PBEsol predicts that Cd₃BeS₂Te₂ (Pm) ((001) biaxial strain, ε = +0.75%) has a directionally averaged hole effective mass (harmonic mean) of 0.224 mₑ, a strain energy E_s of 0.686 meV per atom and an average in-plane normal stress (+ tensile, − compressive) of 0.690 GPa.
AM05 predicts that Y2SeO6 (I-42m) (-3% biaxial strain in the (110) plane, other dimensions held) (remark: doubtful) has a directionally averaged hole effective mass (harmonic mean) of 1.792 mₑ.
TASK predicts that K₂Au₂HfTe₄ (C222) has a directionally averaged hole effective mass (harmonic mean) of 0.629 mₑ and a median energy of optical transitions of 4.520 eV.
r2SCAN predicts that GaAl2As3 (P3m1) (+2.4% biaxial strain in the (0001) plane) has a directionally averaged hole effective mass (harmonic mean) of 0.211 mₑ, a strain energy E_s of 13.41 meV per atom and an average in-plane normal stress (+ tensile, − compressive) of 3.796 GPa.